[optB88-vdW//rev-vdW-DF2] scission of SiH3N(CH3)2* into N(CH3)2* and SiH3* on Si-terminated WSi2 (112) in its tetragonal form, precovered with 12.9 O atoms per nm², supercell area of 1.24 nm² (remark: the same calculation in rev-vdW-DF2 missed its lab check on clean surfaces' barriers; the surface itself rearranges; may include a further rebuilding of the surface; it binds differently on the clean surface): ΔΔE_TS (covered − clean, each vs. gas phase) = 0.83 eV
[r2SCAN+rVV10//rev-vdW-DF2] reaction Rh(cod)(Cp)* → Rh(Cp)* + cod* on Rh(211) precovered with 7.3 CO per nm², 1.78 nm² cell, cod: 1,5-cyclooctadiene (remark: the same calculation in rev-vdW-DF2 missed its lab check on clean surfaces' barriers; the barrier may be far too high, as the path may not begin at the reactant's lowest pose; DFT didn't follow the whole path; the slab's lower magnetic state isn't used; the clean surface's value is doubtful): ΔΔE_TS (covered − clean, each vs. gas phase) = 1.66 eV
[rev-vdW-DF2] the reaction (CH3)3CNH2* → CH3C(CH2)(CH3)NH2* + H* on Mo(110) precovered with 1.7 C6H6 per nm², 1.75 nm² cell (remark: this method missed its lab check on clean surfaces' barriers; the clean surface's cell may differ in width): ΔΔE_TS (covered − clean, each vs. gas phase) = 0.15 eV
[r2SCAN+rVV10//rev-vdW-DF2] CH3CH2OH* → CH3CH2O* + H* step on the (0001) facet of Ru precovered with 1.3 DMBD per nm², 1.59 nm² cell, dmbd: 2,3-dimethylbutadiene (remark: the same calculation in rev-vdW-DF2 missed its lab check on clean surfaces' barriers; the clean surface's cell may differ in width): ΔΔE_TS (covered − clean, each vs. gas phase) = 0.07 eV
[RPBE//rev-vdW-DF2] SiH2Cl2* → SiH2Cl* + Cl* on Si-terminated PtSi(011) (b < a < c) with 5.1 F nm⁻² preadsorbed, supercell area of 1.58 nm² (remark: it binds differently on the clean surface): ΔΔE_TS (covered − clean, each vs. gas phase) = 1.85 eV
[RPBE//rev-vdW-DF2] reaction Mo((CH3)3CN)2(N(CH3)2)2* + H* → Mo((CH3)3CN)2(N(CH3)2)* + HN(CH3)2* on Si-terminated tetragonal MoSi2(112) precovered with 4.8 H per nm², supercell area of 1.65 nm² (remark: the surface itself rearranges; the clean surface's cell may differ in width): ΔΔE_TS (covered − clean, each vs. gas phase) = 0.15 eV
[RPBE//rev-vdW-DF2] HCOOH* dissociating to HCOO* + H* on Ir(111) at 2.5 Me-amd/nm², 1.61 nm² cell, Me-amd: N,N'-dimethylacetamidinate (remark: the barrier may be too high, as the path starts above the reactants' lowest state; it binds differently on the clean surface; the clean surface's cell may differ in width): ΔΔE_TS (covered − clean, each vs. gas phase) = 0.13 eV
[RPBE//rev-vdW-DF2] splitting of surface-bound MoO2Cl2 into adsorbed MoOCl2 and one oxygen adatom on the silicon-terminated (110) face of Mo3Si precovered with 5.9 iodine atoms per square nanometer, supercell area of 1.35 nm² (remark: the barrier may be far too high, as the path may not begin at the reactant's lowest pose; the saddle has no imaginary mode on a rigid slab; the layer rearranges into a higher form than its reference, and a lower one may exist; it binds differently on the clean surface): ΔΔE_TS (covered − clean, each vs. gas phase) = 2.89 eV